Sr6Lu2Al4O15 (#5) by DFT-r2SCAN -> r2SCAN gap without the coupling 4.74 eV
Sr4RhSb (#15) by DFT-r2SCAN -> site moments (Rh) 0.09 μB
ordered Hf0.5Zr0.5CoIrZn (#115) by DFT-r2SCAN -> nearest neighbours (Co–Zn) 2.67 Å, nearest neighbours (Hf–Co) 2.67 Å, nearest neighbours (Hf–Ir) 2.67 Å, nearest neighbours (Ir–Zn) 2.67 Å, nearest neighbours (Zr–Co) 2.69 Å
SrCe(PO4)2 (C2/m) by DFT-r2SCAN -> volume 15 Å³ per atom
Ti4FeIr3 (#139) by DFT-r2SCAN -> states at the Fermi level per eV per atom of its element (Ti 3d) 0.52, states at the Fermi level per eV per atom of its element (Fe 3d) 0.25, states at the Fermi level per eV per atom of its element (Ir 5d) 0.37
TiPdAuAl (#216) by DFT-r2SCAN -> wavelength (dip in reflectance) 580 nm, reflectance (dip in reflectance) 40 %
KMn2Cr3Te8 (#12) by DFT-HSE06 -> calculated band gap 0.0 eV
Sc3PdN (#221) by DFT-r2SCAN -> mean Bader charge (Sc) 1.55 e, mean Bader charge (Pd) -2.64 e, mean Bader charge (N) -2.02 e
Cs2NaAsCl6 (Fm-3m) by r2SCAN+rVV10 -> calculated band gap 3.3 eV
Ti5Ge2Sb2 (#64) by DFT-r2SCAN -> energy of formation -0.7 eV per atom
NaInCr2O8·2H2O (#12) by DFT-r2SCAN -> electrons per atom (filled shells, In 5s) 0.5, band centre from the valence band top (filled shells, In 5s) -5.84 eV, electrons per atom (filled shells, In 5p) 0.7, band centre from the valence band top (filled shells, In 5p) -3.93 eV, electrons per atom (filled shells, Cr 3d) 3.9, band centre from the valence band top (filled shells, Cr 3d) -3.51 eV
Ba3Au3Sn8 (C2/m) by DFT-r2SCAN -> energy of formation -0.5 eV per atom